Computed values

With r2SCAN meta-GGA, we obtain for intermetallic Cu10Zn (space group C2/m, #12) a per-atom electron population of the occupied Cu(3d) states of 9.8, an EF-referenced center of mass of the occupied Cu 3d partial DOS of -3.08 eV, a per-atom electron population of the occupied Zn(3d) states of 10 and an EF-referenced center of mass of the occupied Zn 3d partial DOS of -7.74 eV.

With r2SCAN meta-GGA, we obtain for intermetallic Y5Mg4Pd2 (space group Pbam, #55) a per-atom electron population of the occupied Y(4d) states of 2.3, an EF-referenced center of mass of the occupied Y 4d partial DOS of -1.47 eV, a per-atom electron population of the occupied Pd(4d) states of 9.3 and an EF-referenced center of mass of the occupied Pd 4d partial DOS of -3.54 eV.

With r2SCAN+rVV10, we obtain for the potassium holmium indium iodide KHoIn2I6 (space group R3, #146) a per-atom electron population of the occupied I(5p) states of 5.4 and a band center ε_5p − E_VBM of occupied I states of -2.04 eV.

With r2SCAN meta-GGA, we obtain for NiLi2P2S6 (space group P312, #149) a per-atom electron population of the occupied Ni(3d) states of 8.5, a band center ε_3d − E_VBM of occupied Ni states of -2.23 eV, a per-atom electron population of the occupied P(3p) states of 2.9, a per-atom electron population of the occupied S(3p) states of 4.7 and a band center ε_3p − E_VBM of occupied S states of -2.84 eV.

Calculations on Ir2BaBP (space group I4mm, #107) with r2SCAN meta-GGA yield a per-atom electron population of the occupied P(3p) states of 3.8 and an EF-referenced center of mass of the occupied P 3p partial DOS of -4.98 eV.

With r2SCAN+rVV10, we obtain for the potassium lithium titanium selenide K2Li2TiSe4 (space group I-42m, #121) a per-atom electron population of the occupied K(3p) states of 6.0, a band center ε_3p − E_VBM of occupied K states of -13.16 eV, a per-atom electron population of the occupied Ti(3d) states of 2.7, a band center ε_3d − E_VBM of occupied Ti states of -1.46 eV, a per-atom electron population of the occupied Se(4p) states of 5.0 and a band center ε_4p − E_VBM of occupied Se states of -1.22 eV.

Calculations on beta-iron(II) sulfate with r2SCAN+U yield a per-atom electron population of the occupied Fe(3d) states of 6.2, a band center ε_3d − E_VBM of occupied Fe states of -3.13 eV, a per-atom electron population of the occupied S(3p) states of 1.2, a band center ε_3p − E_VBM of occupied S states of -7.80 eV, a per-atom electron population of the occupied O(2p) states of 5.0 and a band center ε_2p − E_VBM of occupied O states of -4.58 eV.

With r2SCAN+U, we obtain for Mn3O13P3 (space group P21/m, #11) a per-atom electron population of the occupied Mn(3d) states of 4.8, an EF-referenced center of mass of the occupied Mn 3d partial DOS of -4.34 eV, a per-atom electron population of the occupied P(3p) states of 1.0, an EF-referenced center of mass of the occupied P 3p partial DOS of -5.66 eV, a per-atom electron population of the occupied O(2p) states of 5.0 and an EF-referenced center of mass of the occupied O 2p partial DOS of -3.56 eV.

With r2SCAN meta-GGA, we obtain for intermetallic Ca4InAl (space group C2/c, #15) a per-atom electron population of the occupied In(5s) states of 1.6, an EF-referenced center of mass of the occupied In 5s partial DOS of -5.17 eV, a per-atom electron population of the occupied In(5p) states of 3.8, an EF-referenced center of mass of the occupied In 5p partial DOS of -1.04 eV, a per-atom electron population of the occupied Al(3p) states of 3.2 and an EF-referenced center of mass of the occupied Al 3p partial DOS of -1.47 eV.

Calculations on TiCoRuZn (space group P4mm) with r2SCAN meta-GGA yield a per-atom electron population of the occupied Zn(3d) states of 9.9 and an EF-referenced center of mass of the occupied Zn 3d partial DOS of -7.10 eV.

Calculations on the silver copper chromium selenide AgCuCr4Se8 (space group F-43m, #216) with r2SCAN meta-GGA yield a per-atom electron population of the occupied Se(4p) states of 4.6 and an EF-referenced center of mass of the occupied Se 4p partial DOS of -2.94 eV.

With r2SCAN meta-GGA, we obtain for intermetallic Sc5CoAl4 (space group P4/mmm, #123) a per-atom electron population of the occupied Sc(3d) states of 2.0, an EF-referenced center of mass of the occupied Sc 3d partial DOS of -1.81 eV, a per-atom electron population of the occupied Co(3d) states of 7.8, an EF-referenced center of mass of the occupied Co 3d partial DOS of -2.14 eV, a per-atom electron population of the occupied Al(3p) states of 2.4 and an EF-referenced center of mass of the occupied Al 3p partial DOS of -2.58 eV.

Calculations on intermetallic Mg3Ni2In4 (space group C2/m, #12) with r2SCAN meta-GGA yield a per-atom electron population of the occupied Ni(3d) states of 9.0, an EF-referenced center of mass of the occupied Ni 3d partial DOS of -1.61 eV, a per-atom electron population of the occupied In(5s) states of 1.3, an EF-referenced center of mass of the occupied In 5s partial DOS of -5.73 eV, a per-atom electron population of the occupied In(5p) states of 2.7 and an EF-referenced center of mass of the occupied In 5p partial DOS of -3.12 eV.

Calculations on the cadmium manganese indium selenide CdMnIn4Se8 (space group P-4, #81) with r2SCAN+rVV10 yield a per-atom electron population of the occupied In(5p) states of 1.6, a per-atom electron population of the occupied Se(4p) states of 4.6 and a band center ε_4p − E_VBM of occupied Se states of -2.13 eV.

Calculations on intermetallic CaYRh4 (space group F-43m, #216) with r2SCAN meta-GGA yield a per-atom electron population of the occupied Y(4d) states of 2.0, an EF-referenced center of mass of the occupied Y 4d partial DOS of -2.33 eV, a per-atom electron population of the occupied Rh(4d) states of 8.4 and an EF-referenced center of mass of the occupied Rh 4d partial DOS of -2.35 eV.

Calculations on intermetallic SrPdPtGa5 (space group Imm2, #44) with r2SCAN meta-GGA yield a per-atom electron population of the occupied Pd(4d) states of 9.3, an EF-referenced center of mass of the occupied Pd 4d partial DOS of -3.90 eV, a per-atom electron population of the occupied Pt(5d) states of 9.0, an EF-referenced center of mass of the occupied Pt 5d partial DOS of -4.01 eV, a per-atom electron population of the occupied Ga(4s) states of 1.1 and an EF-referenced center of mass of the occupied Ga 4s partial DOS of -6.46 eV.

With r2SCAN+rVV10, we obtain for C6O10N10F2 (space group P21/c, #14) a per-atom electron population of the occupied F(2p) states of 5.2 and a band center ε_2p − E_VBM of occupied F states of -5.75 eV.

Calculations on Ti2Te2S (space group P21/m, #11) with r2SCAN meta-GGA yield a per-atom electron population of the occupied Ti(3d) states of 2.8, an EF-referenced center of mass of the occupied Ti 3d partial DOS of -2.37 eV, a per-atom electron population of the occupied Te(5s) states of 1.8, an EF-referenced center of mass of the occupied Te 5s partial DOS of -11.54 eV, a per-atom electron population of the occupied Te(5p) states of 4.4 and an EF-referenced center of mass of the occupied Te 5p partial DOS of -3.13 eV.

With r2SCAN meta-GGA, we obtain for the titanium nickel palladium phosphide Ti3Ni2Pd2P4 (space group Pm, #6) a per-atom electron population of the occupied P(3p) states of 3.8 and an EF-referenced center of mass of the occupied P 3p partial DOS of -4.67 eV.

With r2SCAN meta-GGA, we obtain for CaRu2C2 (space group I4/mmm) a per-atom electron population of the occupied Ru(4d) states of 7.0, an EF-referenced center of mass of the occupied Ru 4d partial DOS of -3.35 eV, a per-atom electron population of the occupied C(2p) states of 3.2 and an EF-referenced center of mass of the occupied C 2p partial DOS of -4.91 eV.

Calculations on the barium indium germanide Ba3In2Ge2 (space group Immm, #71) with r2SCAN meta-GGA yield a per-atom electron population of the occupied Ge(4s) states of 1.5, an EF-referenced center of mass of the occupied Ge 4s partial DOS of -7.94 eV, a per-atom electron population of the occupied Ge(4p) states of 3.7 and an EF-referenced center of mass of the occupied Ge 4p partial DOS of -1.66 eV.

With r2SCAN meta-GGA, we obtain for intermetallic LaZnGa2 (space group Cmcm, #63) a per-atom electron population of the occupied La(5d) states of 2.4, an EF-referenced center of mass of the occupied La 5d partial DOS of -2.39 eV, a per-atom electron population of the occupied La(4f) states of 0.2, an EF-referenced center of mass of the occupied La 4f partial DOS of -1.57 eV, a per-atom electron population of the occupied Zn(3d) states of 9.9 and an EF-referenced center of mass of the occupied Zn 3d partial DOS of -7.56 eV.

With r2SCAN meta-GGA, we obtain for TlGd2CuS4 (space group Cmcm) a per-atom electron population of the occupied Tl(6s) states of 1.9, a band center ε_6s − E_VBM of occupied Tl states of -4.50 eV, a per-atom electron population of the occupied Tl(6p) states of 0.9, a per-atom electron population of the occupied Gd(5d) states of 1.8, a per-atom electron population of the occupied Gd(4f) states of 7.1 and a band center ε_4f − E_VBM of occupied Gd states of -5.06 eV.

Calculations on the niobium vanadium nickel phosphide NbV4Ni4P4 (space group I4/m, #87) with r2SCAN meta-GGA yield a per-atom electron population of the occupied P(3p) states of 3.8 and an EF-referenced center of mass of the occupied P 3p partial DOS of -5.51 eV.